Computed values

r2SCAN+rVV10 run on RuO4 on clean Si0.5Ge0.5(100)-p(2×2) with buckled dimers, coverage 0.82 per nm², intact (remark: not fully relaxed; partly dissociated, with a bond stretched by over 18%; the gap nearly closes, so it's sensitive to the cell and method; one random arrangement of the alloy; at best metastable, as a reacted form is lower in r2SCAN+rVV10) finished: Bader charge on the adsorbate (net, positive for electron loss) = -3.16 e, vacuum level shift ΔE_vac due to adsorption = 0.53 eV, adsorbate magnetic moment, Hirshfeld spin analysis, magnitude = 2.32 μ_B
optB88-vdW//rev-vdW-DF2 run on cyclo[CH(SiH3)CHCHCHCH]* ⟶ cyclo[CH(SiH2)CHCHCHCH]* + H* on Mo5Si3(110) with Si termination (remark: not checked against measurements) finished: energy of reaction with all species adsorbed separately = -0.90 eV
r2SCAN meta-GGA run on B-niobium(V) oxide (space group C2/c, No. 15), Sr substitutional on Nb finished: nearest-neighbour distance d_NN of Sr (neighbour: O), charge +3 = 2.32 Å, displacement of Sr from the lattice site in charge state +3 = 0.40 Å, nearest-neighbour distance d_NN of Sr (neighbour: O), charge +1 = 2.33 Å, displacement of Sr from the lattice site in charge state +1 = 0.54 Å, nearest-neighbour distance d_NN of Sr (neighbour: O), charge 0 = 2.33 Å, displacement of Sr from the lattice site in charge state 0 = 0.47 Å
HSE06 hybrid DFT run on H-decorated O vacancy close to the interface of Al2O3 on Ge(001), 0.4 Å into the amorphous Al2O3 from interface 1, the upper (001) face of Ge against Al2O3 (remark: one site in one model; shallow levels aren't counted; includes a wider rearrangement of the stack; its rebonding leaves an atom further out short of a bond) finished: stable charge state at the Ge VBM = 1 e, defect charge state with the Fermi level at the Ge conduction band edge = -1 e